DFT results

[r²SCAN ΔSCF on r²SCAN+rVV10 geometries] hydroxylated monoclinic HfO₂(-111) surface (2.3 terminal OH/nm², 2.3 bridging OH/nm²), Co atom (in C2CoNO3; bonded to N and 2 C, and to O of the surface) of the adsorbed product of the step Co(CO)3(NO) → Co(CO)2(NO)* + CO, adsorption density 0.76 nm⁻² (remark: its lab check passed, but had no case like this; its calibration, in a metal, may not carry over; the product may have lower forms; less sure, as electrons probably drifted into a level that the hole pulls down; less sure for a transition metal in a compound): core-level Co 2p3/2 binding energy (from the vacuum level of the adsorbate-free surface, calibrated to one measured line) = 785.79 eV
[PBEsol ΔSCF on r²SCAN+rVV10 geometries] adsorbate-free Co(0001), Co atom (bonded to 7 C, and to 2 Co of the surface) of intact adsorbed CoCp(CO)2, adsorption density 1.19 nm⁻² (remark: its lab check passed, but had no case like this; its calibration, in a metal, may not carry over; less sure for a transition metal in a compound): core-level Co 2p3/2 binding energy (from the Fermi level, calibrated to one measured line) = 779.14 eV
[PBEsol ΔSCF on r²SCAN+rVV10 geometries] Si(100)-(2×1) with the dangling bond of every dimer atom saturated by one H, Co atom (in C2HCoO2; bonded to H and 2 C, and to 3 Si of the surface) of the adsorbed product of the step Si-H* + CoCp(CO)2 → Si-Co(CO)2* + CpH, adsorption density 0.85 nm⁻² (remark: its lab check passed, but had no case like this; its calibration, in a metal, may not carry over; the product may have lower forms; less sure for a transition metal in a compound): core-level Co 2p3/2 binding energy (from the vacuum level of the adsorbate-free surface, calibrated to one measured line) = 784.14 eV
[RPBE ΔSCF on r²SCAN+rVV10 geometries] bare Ni(111), Co atom (in C6H5CoO; bonded to 6 C, and to 2 Ni of the surface) of the adsorbed product of the step CoCp(CO)2 → Co(C5H5)(CO)* + CO*, coverage 1.20 per nm² (remark: its lab check passed, but had no case like this; its calibration, in a metal, may not carry over; the product may have lower forms; about the mean of a spin-split line; less sure for a transition metal in a compound): core-level Co 2p3/2 binding energy (from the Fermi level, calibrated to one measured line) = 778.60 eV